Computed values

Compound  Symmetry  Functional  Remark  Result
In2GaSb2As  Imm2  r2SCAN meta-GGA  doubtful  elastic Debye temperature θD 233.7 K
monoclinic Ge₃Si₇  Cm, no. 8  DFT-LDA  -  atomic volume 20 Å³/atom